DFT results

[HSE06] HgCd₂SeTe₂ (space group #8), +3.38% shear strain between [001] and [010]: mean distance to the nearest neighbour = 2.723 Å, shortest distance from Te to its first shell of neighbours = 2.814 Å, longest distance from Te to its first shell of neighbours = 2.847 Å
[HSE06] KMg₄As₃ (potassium magnesium arsenide) (space group #166), on the lattice of KMg4Sb3: mean distance to the nearest neighbour = 2.823 Å, mean distance from the As site to its first shell of neighbours = 2.862 Å
[r2SCAN] LiMgLaPd2 (space group I-4m2), +1.6% uniaxial strain along [100], other dimensions held: mean distance to the nearest neighbour = 2.798 Å, shortest distance from La to its first shell of neighbours = 3.169 Å, longest distance from La to its first shell of neighbours = 3.171 Å
[PBEsol] MnFe2Pt3 (space group P2/m), on the lattice of MnFe2Ni3 (remark: doubtful): mean distance to the nearest neighbour = 2.461 Å, mean distance from the Pt site to its 12 nearest neighbours = 2.478 Å
[r2SCAN] Sc-Ir-Ga compound ScIrGa₂ (space group #63), +3% uniaxial strain along [010], other dimensions held: mean distance to the nearest neighbour = 2.621 Å, shortest distance from Ga to its first shell of neighbours = 2.550 Å, longest distance from Ga to its first shell of neighbours = 3.273 Å
[r2SCAN] K₂BaTa₂O₇ (potassium barium tantalum oxide) (space group #139), on the lattice of K2SrTa2O7: mean distance to the nearest neighbour = 2.136 Å, mean distance from the Ba site to its 12 nearest neighbours = 2.823 Å
[r2SCAN] BaZrO3 (space group I4/mcm), +1.5% shear strain between [110] and [001]: mean distance to the nearest neighbour = 2.264 Å, shortest distance from Zr to its first shell of neighbours = 2.103 Å, longest distance from Zr to its first shell of neighbours = 2.104 Å
[r2SCAN] BeBaGeO₄ (space group #8), on the lattice of BaBeSiO4: mean distance to the nearest neighbour = 1.760 Å, mean distance from the Ge site to its 4 nearest neighbours = 1.735 Å
[HSE06] Cs₆Te₂SeS (space group #143), on the lattice of Fr6Te2SeS: mean distance to the nearest neighbour = 3.416 Å, mean distance from the Cs site to its first shell of neighbours = 4.208 Å
[r2SCAN] Cs₂LiAg₃F₆ (cesium lithium silver fluoride) (space group #5), on the lattice of Cs2Na3LiF6: mean distance to the nearest neighbour = 2.188 Å, mean distance from the Ag site to its 5 nearest neighbours = 2.336 Å
[r2SCAN] GeSi₇ (space group #146), on the lattice of SnSi7: mean distance to the nearest neighbour = 2.345 Å, mean distance from the Ge site to its 5 nearest neighbours = 2.659 Å
[PBEsol] GeO2 (space group P1) (remark: doubtful): mean distance to the nearest neighbour = 1.750 Å, mean distance from the Ge site to its 4 nearest neighbours = 1.755 Å